Task: estimate the r2SCAN+rVV10 result for a neutral Cs monovacancy in tetragonal Cs2NiCl5 (I4mm, tetragonal) (32 atoms per supercell, pure elements as reference).
Answer: E_form 5.88 eV

Q: What does PET-OMat-S (machine-learned potential) give for a neutral Te monovacancy (next to 2 Mn and 4 Sn) in tetragonal MnSn4Te5 (I4, tetragonal) (30 atoms per supercell, pure elements as reference) (remark: not the ground state)?
A: The E_form is 1.92 eV.

Task: estimate the hybrid DFT (HSE06) result for a neutral Ba monovacancy (14-fold site) in hexagonal Ba4CaAl5Sn (P-6m2, hexagonal) (33 atoms per supercell, pure elements as reference) (remark: doubtful: it includes the strain energy of another functional's geometry).
Answer: E_form 1.77 eV

Task: estimate the PET-OMat-S (machine-learned potential) result for a neutral Mg monovacancy in trigonal MgPb2Se3 (P-3m1, trigonal) (48 atoms per supercell, pure elements as reference).
Answer: E_form 2.88 eV

Task: estimate the rVV10 result for a neutral Ga-on-In antisite defect (site 4 of 5) in trigonal In5GaTeSe5 (P3m1, trigonal) (36 atoms per supercell, pure elements as reference).
Answer: E_form -0.05 eV

Task: estimate the DFT (PBEsol) result for a neutral O monovacancy in rhombohedral AgNCO (R-3, rhombohedral) (24 atoms per supercell, pure elements as reference).
Answer: E_form 0.48 eV

Task: estimate the PET-OMat-S+D3(BJ) (machine-learned potential) result for a neutral Bi monovacancy in rhombohedral ScBiO3 (R-3, rhombohedral) (30 atoms per supercell, pure elements as reference).
Answer: E_form 4.38 eV

Task: estimate the PET-OMAD-S+D3(BJ) (machine-learned potential) result for a neutral Te-on-Ca antisite defect (site 2 of 2) in monoclinic Ca3Sb2S4Te2 (C2/m, monoclinic) (33 atoms per supercell, pure elements as reference).
Answer: E_form 5.51 eV

Task: estimate the r2SCAN+SOC result for a neutral Al monovacancy (site 2 of 4) in orthorhombic Ti2TaRuAl4 (Pmm2, orthorhombic) (32 atoms per supercell, pure elements as reference) (remark: doubtful: it includes the strain energy of another functional's geometry).
Answer: E_form 2.90 eV

Task: estimate the DFT (PBEsol) result for a neutral Pd-on-Te antisite in Pd3Te2 (R32) (35-atom cell, Pd-rich).
Answer: E_form 1.96 eV

Q: What does r2SCAN+rVV10 give for a neutral O monovacancy (next to 1 Ga) in monoclinic ScInGa2O6 (Cm, monoclinic) (30 atoms per supercell, pure elements as reference)?
A: The E_form is 4.96 eV.

Q: What does hybrid DFT (HSE06) give for a neutral Sr monovacancy in orthorhombic SrCo2Ga3 (Cmcm, orthorhombic) (24 atoms per supercell, pure elements as reference) (remark: doubtful: it includes the strain energy of another functional's geometry)?
A: The E_form is 1.66 eV.

Task: estimate the DFT (PBEsol) result for a neutral Se vacancy (next to 1 Ga and 1 In) in InGaSe3 (Cc) (30-atom cell, from the pure elements).
Answer: E_form 1.17 eV

Task: estimate the DFT (PBEsol) result for a neutral As-on-Mn antisite defect in tetragonal ZnMnAsO (P4/nmm, tetragonal) (32 atoms per supercell, pure elements as reference).
Answer: E_form 1.94 eV

Task: estimate the r2SCAN+D4+SOC result for a neutral As monovacancy (site 6 of 8) in rhombohedral ordered In0.375Ga0.625As (R3m, rhombohedral) (48 atoms per supercell, pure elements as reference) (remark: doubtful: it includes the strain energy of another functional's geometry).
Answer: E_form 3.67 eV

Task: estimate the PET-MAD-S 1.6 (machine-learned potential) result for a neutral Sb monovacancy (site 2 of 5) in monoclinic In6AsSb5 (C2, monoclinic) (36 atoms per supercell, pure elements as reference).
Answer: E_form 2.49 eV